Computed values

A15 AuV₃, ε = +1% along [001], all other strain components zero; r2SCAN; average nearest-neighbour interatomic distance 2.494 angstrom; smallest first-neighbour distance of gold 2.711 angstrom; d_max from Au to its first coordination shell 2.727 angstrom